[DFT (r2SCAN)] indium phosphide (No. 216), ordered Ga-for-In substitution (1 per 8 In sites), charge-neutral In7GaP8 cell with F-43m symmetry, sheared on the (111) plane in the [11-2] direction, remaining stresses relaxed to zero: In-P bond length (most elongated bond of this type) under a shear strain of 0% = 2.569 Å, In-P bond length (most elongated bond of this type) under a shear strain of 1.4% = 2.573 Å, In-P bond length (most elongated bond of this type) under a shear strain of 3.5% = 2.579 Å, In-P bond length (most elongated bond of this type) under a shear strain of 7% = 2.589 Å, In-P bond length (most elongated bond of this type) under a shear strain of 10.5% = 2.599 Å, In-P bond length (most elongated bond of this type) under a shear strain of 14% = 2.608 Å